* ordered Sn$_{0.25}$Ge$_{0.75}$ in R3m, pressure: 1 GPa: r²SCAN cell volume per atom 25.4 Å^3/atom
* KLaSn2O6 in P4/mmm, +2.4% uniaxial strain along [100], other dimensions held: GGA-PBEsol computed lowest direct band-gap energy E$_{dir}$ 1.748 eV
* Bi$_{2}$OS$_{2}$ in P4/nmm: rVV10 formation energy -0.83 eV per atom
* cassiterite (tin dioxide): SevenNet-0 (machine-learned potential) bulk modulus B 168 GPa; vs lab value: bulk modulus 212.3 GPa (cassiterite (rutile structure), 298 K, adiabatic)